Computed values

With SCAN, we obtain for tetragonal In4NPAs2 in P-4m2, No. 115 a V/N of 24 A^3/atom.